Formula & Symmetry & Theory & Result \\
\hline
Cs$_{2}$HgS$_{2}$ & Pbam & r2SCAN+SOC & r2SCAN band gap with spin-orbit coupling 2.65 eV \\
Nd$_{3}$Ti$_{4}$O$_{12}$ & Pnma & r2SCAN+U & net magnetisation without the 4f contribution 0.00 μB per formula unit \\
Ca$_{2}$AuZn & P2$_{1}$/m & r2SCAN & zz component of the Zn electric-field-gradient tensor in its principal axis system 4.68 ×10²¹ V/m²; EFG asymmetry parameter η at the Zn site 0.43; Zn quadrupolar coupling constant C$_{Q}$ (absolute value) 13.8 MHz; Zn NQR frequency ν$_{NQR}$ (highest line) 4.01 MHz \\
Zr$_{2}$NH$_{2}$ & P$\bar{3}$m1 & r2SCAN & perceptual lightness L* 81; CIELAB red-green coordinate a* 4; CIE b* 7; colour coordinate C* (CIELAB) 8 \\
B$_{8}$S$_{16}$ & P2$_{1}$/c & r2SCAN+rVV10 & ⟨V$_{Bader}$⟩(B) 4.4 Å^3; ⟨V$_{Bader}$⟩(S) 28.8 Å^3 \\
Sc2IrCu & P4/mmm & r2SCAN & d$_{NN}$(Sc–Ir) 2.78 Å; d$_{NN}$(Sc–Cu) 2.80 Å \\
BaMn(SO$_{4}$)$_{2}$ & P321 & r2SCAN+U & formation energy from the elements -2.18 eV/atom \\
scheelite-type PbMoO$_{4}$ & - & r2SCAN & effective mass of holes in the a–b plane 1.2 m_0; c-axis hole mass m$_{h}$,c 3.6 m_0 \\